Simulation summary

Si$_4$O$_5$N$_2$ on (001)-oriented Si, N atom (bonded to 3 Si at 1.74 to 1.87 Å; 2.6 Å from the defect's centre; 1.9 Å into the amorphous Si4O5N2 from the interface) at a Si dangling bond (backed by three Si, a centre of the Pb family) with added OH (charge 0; 0.7 Å into the Si from the interface) in a stack by HSE06 (remark: one small model of the interface) -> IAO partial charge on N in the ground state -1.10 e
Si$_2$N$_2$O on (001)-oriented Si, N atom (bonded to 4 Si at 1.79 to 1.93 Å; 4.4 Å from the defect's centre; 0.6 Å into the amorphous Si2N2O from the interface) at an N vacancy (charge +1; 3.2 Å into the amorphous Si2N2O from the interface) in a stack by HSE06 (remark: one small model of the interface) -> IAO partial charge on N in the ground state -1.05 e
commensurately strained Al$_{0.25}$Ga$_{0.75}$N on (0001) GaN, N atom (bonded to 4 Ga at 1.89 to 1.99 Å; 3.2 Å from the defect's centre; 1.6 Å into the GaN from the interface at the Ga face (0001) of GaN) at an N vacancy with added H (charge +2; 1.4 Å into the GaN from the interface at the Ga face (0001) of GaN) in a stack by HSE06 (remark: one small model of the interface; the alloy is an ordered stand-in; the passivant doesn't stay bonded at the defect) -> IAO partial charge on N in the ground state -0.84 e
Si$_3$N$_4$ on (001)-oriented Si, N atom (bonded to 1 H at 1.02 Å and 2 Si at 1.77 to 1.79 Å; bonded to the added H; 0.4 Å into the Si from the interface) at interstitial H (charge +1; 0.4 Å into the amorphous Si3N4 from the interface) in a stack by HSE06 (remark: one small model of the interface; a bond of the stack has broken) -> IAO partial charge on N in the ground state -0.98 e